Calculated properties

formula; symmetry; theory; bulk modulus B_0 [GPa]
orthorhombic BiGaO4; #65; r2SCAN meta-GGA; 181
Co4BP3; Pm; r2SCAN meta-GGA; 226
triclinic C4H4Mn3O10P2; #2; r²SCAN+U+rVV10; 50
monoclinic Zr4Nb2Ga3C3; #15; r2SCAN meta-GGA; 154
tetragonal Sr2La4As3O2; #139; r²SCAN+rVV10; 69
LaAu2GaAl; P4/nmm; r2SCAN meta-GGA; 103
monoclinic CsHg2Br5; #11; r²SCAN+rVV10; 16
rhombohedral BaSrZnAl; #160; r²SCAN+rVV10; 17
tetragonal SrIrZnGa2; #123; r2SCAN meta-GGA; 85
tetragonal CaFeIrGe2; #119; r2SCAN meta-GGA; 108
Zn13Al3; Amm2; r2SCAN meta-GGA; 83
ScRh2Cu; P4/mmm; r2SCAN meta-GGA; 175
hexagonal Pd6ZnSb2; #189; r2SCAN meta-GGA; 137
triclinic S4I2O15; #1; r²SCAN+rVV10; 24
tetragonal V2Ni9Sb; #123; r2SCAN meta-GGA; 210
cubic MgZn4Ge; #216; r2SCAN meta-GGA; 75
MgHfF6; R-3; r2SCAN meta-GGA; 12
hexagonal Sc3PtGa3Ge2; #189; r2SCAN meta-GGA; 106
monoclinic BiGaO3; #14; r2SCAN meta-GGA; 54
monoclinic Na2Cr2TiS6; #12; r2SCAN meta-GGA; 51
rhombohedral Y4Zn3Sn; #166; r2SCAN meta-GGA; 66
orthorhombic BaB2S3O13; #62; r2SCAN meta-GGA; 36
SnGeSe2; P21/m; r²SCAN+rVV10; 29
monoclinic NbVO4; #14; r²SCAN+U; 219
orthorhombic NbRhPt; #63; r2SCAN meta-GGA; 246
tetragonal Ba2MgAg3Sn4; #115; r2SCAN meta-GGA; 51
monoclinic Bi2Te2O7; #12; r2SCAN meta-GGA; 34
monoclinic Cu2Au2Zn7; #12; r2SCAN meta-GGA; 117
tetragonal Hf3RhZn2; #123; r2SCAN meta-GGA; 143
MnCo; Pm-3m; r2SCAN meta-GGA; 206
monoclinic CuFe2(P2O7)2; #14; r²SCAN+U; 62
monoclinic Nb6O13; #12; r2SCAN meta-GGA; 175